Task: estimate the r²SCAN result for MnIr$_{5}$ (space group No. 8).
Answer: net magnetic moment 0.00 μB/atom

Q: What does HSE give for Na2BeSi2O6 (space group Fdd2)?
A: The computed band gap is 6.73 eV.

Task: estimate the r²SCAN result for WCo$_{2}$B$_{4}$ (space group No. 71).
Answer: absorption of a small sphere in water (400 to 700 nm) 13 μm²/μm³ and absorption of a small sphere in water (700 to 1350 nm) 3.9 μm²/μm³

Task: estimate the r²SCAN result for Ca$_{3}$PdPt$_{2}$ (space group No. 65).
Answer: permittivity at 633 nm (ε1) -14 and permittivity at 633 nm (ε2) 12

Task: estimate the r²SCAN+U result for Ca4NiO6 (space group R-3c).
Answer: hole mass (in the ab plane) 11 m_e and hole mass (along c) 5.7 m_e

Q: What does r²SCAN+U+rVV10 give for RbKMnI$_{4}$ (space group No. 11)?
A: The quadrupole coupling size (K) is 1.03 MHz, the highest NQR line (K) is 0.570 MHz, the field gradient Vzz (Mn) is 0.88 ×10²¹ V/m², the field gradient's asymmetry (Mn) is 0.20, the quadrupole coupling size (Mn) is 7.03 MHz and the highest NQR line (Mn) is 2.09 MHz.

Task: estimate the r²SCAN+rVV10 result for InHf$_{2}$Te$_{4}$ (space group No. 10).
Answer: formation energy -0.77 eV/atom

Task: estimate the r²SCAN result for ZrMn$_{3}$Zn$_{9}$ (space group No. 12).
Answer: largest spin moment within a sphere 3.62 μB

Q: What does r²SCAN+U give for SrLaTi$_{2}$O$_{6}$ (space group No. 121)?
A: The mean Bader charge (Sr) is 1.61 e, the mean Bader charge (La) is 2.14 e, the mean Bader charge (Ti) is 2.22 e and the mean Bader charge (O) is -1.37 e.

Task: estimate the r²SCAN result for Mg$_{4}$Ag$_{5}$ (space group No. 71).
Answer: absorption of a small sphere in water (400 to 700 nm) 17 μm²/μm³ and absorption of a small sphere in water (700 to 1350 nm) 2.0 μm²/μm³

Task: estimate the r²SCAN+rVV10 result for B1 CeSb.
Answer: colour CIELAB (L*) 69, colour CIELAB (a*) -2, colour CIELAB (b*) 2 and colour CIELAB (C*) 2

Q: What does HSE give for GaUCl$_{6}$ (space group No. 12)?
A: The computed least direct gap is 2.26 eV.

Q: What does r²SCAN+rVV10 give for AuGe$_{2}$S$_{2}$ (space group No. 12)?
A: The states at the Fermi level per eV per atom of its element (Au 5d) is 0.16, the states at the Fermi level per eV per atom of its element (Ge 4s) is 0.12, the states at the Fermi level per eV per atom of its element (Ge 4p) is 0.22 and the states at the Fermi level per eV per atom of its element (S 3p) is 0.21.

Task: estimate the r²SCAN result for Sc2Ni3B6 (space group Cmmm).
Answer: field gradient Vzz (Sc) -1.29 ×10²¹ V/m², field gradient's asymmetry (Sc) 0.96, quadrupole coupling size (Sc) 6.85 MHz and highest NQR line (Sc) 1.32 MHz

Q: What does r²SCAN give for Ba3La3Ti4NbO18 (space group R3m)?
A: The density is 6.23 g/cm³.

Task: estimate the r²SCAN+rVV10 result for FeVSe$_{2}$ (space group No. 14).
Answer: electron mass within layers 0.92 m_e, electron density of states mass 2.1 m_e, effective density of conduction states at 300 K 7.7e+19 per cm³, distance to the next conduction band of its spin 0.15 eV, hole mass 1.6 m_e and hole mass within layers 1.1 m_e

Task: estimate the r²SCAN result for TiCoOsAl (space group No. 216).
Answer: electrons per atom (filled shells, Al 3p) 2.4 and band centre from the valence band top (filled shells, Al 3p) -3.84 eV

Task: estimate the r²SCAN+rVV10 shifted to the HSE06 gap result for Sr$_{8}$Sb$_{4}$OF$_{2}$ (space group No. 139).
Answer: computed onset above band gap 0.13 eV, onset of direct absorption at 10 per μm 2.52 eV, direct absorption at 589 nm 5.6 per μm and efficiency of an ideal solar cell 0.5 μm thick by direct absorption 27.3 %

Q: What does r²SCAN give for Ca3Ta2O8 (space group Cmce)?
A: The distance to the next valence band is 0.00 eV.

Task: estimate the r²SCAN result for RbRuAsO$_{6}$ (space group No. 149).
Answer: electrons per atom (filled shells, As 4p) 1.1, band centre from the valence band top (filled shells, As 4p) -6.01 eV, electrons per atom (filled shells, O 2p) 4.8 and band centre from the valence band top (filled shells, O 2p) -3.50 eV

Task: estimate the r²SCAN+rVV10 result for RbSrPSe4 (space group P21/m).
Answer: volume 30.2 Å³/atom

Task: estimate the r²SCAN result for Sc$_{8}$RhGa$_{2}$ (space group No. 12).
Answer: log moment slope with log volume 0.98 and hydrostatic bulk modulus 73.1 GPa

Task: estimate the r²SCAN result for Pd$_{3}$CuS (space group No. 4).
Answer: computed band gap 0.00 eV

Task: estimate the r²SCAN result for Ti2TaMn2 (space group Cmcm).
Answer: field gradient Vzz (Ta) -9.21 ×10²¹ V/m², field gradient's asymmetry (Ta) 0.22, quadrupole coupling size (Ta) 706 MHz and highest NQR line (Ta) 151 MHz